Calculated properties

We ran DFT (r2SCAN) on Nb migration by the vacancy mechanism in Al3Sc [Pm-3m] (on Al's site, paired with a vacancy of Al) and found that its Bader charge of Nb (at the transition state) is -0.57 e, its magnetic moment of Nb (at the transition state) is 0.48 μB, its relaxation volume (at the transition state) is 1.9 Å³, its shortest Nb-Al distance (at the transition state) is 2.62 Å and its shortest Nb-Sc distance (at the transition state) is 2.73 Å.
When one Nb atom on free-standing graphene with a divacancy whose 4 rim atoms are replaced by N (where it lands) is calculated with r²SCAN+rVV10, the Bader charge of Nb is 1.68 e and the shortest Nb-N distance is 2.08 Å.
We ran DFT (r2SCAN) on substitutional Nb on the Ta site in amorphous TaN (mean over sites) (remark: a learned potential made the glass) and found that its Bader charge of Nb is 1.58 e, its Bader volume of Nb is 12.3 Å³, its magnetic moment of Nb is 0.0 μB and its distance from Nb to its nearest atom is 2.08 Å.
When Nb_i in amorphous Ru50Ta50 (relaxed from the largest voids, mean over sites) is calculated with DFT (r2SCAN) (remark: a learned potential made the glass), the Bader charge of Nb (at the easiest hop's saddle) is 0.79 e, the Bader volume of Nb (at the easiest hop's saddle) is 14.4 Å³, the magnetic moment of Nb (at the easiest hop's saddle) is 0.0 μB and the distance from Nb to its nearest atom (at the easiest hop's saddle) is 2.43 Å.
When Nb adatom on a free-standing 1H-WSe2 monolayer with a V_Se2 column vacancy (top and bottom Se of the same column missing) (where it lands) is calculated with r²SCAN+rVV10, the Bader charge of Nb is 0.78 e, the Hirshfeld moment of Nb is 0.11 μB, the net spin moment is 1 μB, the shortest Nb-W distance is 2.53 Å and the shortest Nb-Se distance is 2.87 Å.
We ran r²SCAN+rVV10 on one Nb atom on free-standing monolayer 1T-HfSe2 with one Se vacancy in the upper face (where it lands from below) and found that its Bader charge of Nb is 0.59 e, its shortest Nb-Se distance is 2.48 Å and its shortest Nb-Hf distance is 2.95 Å.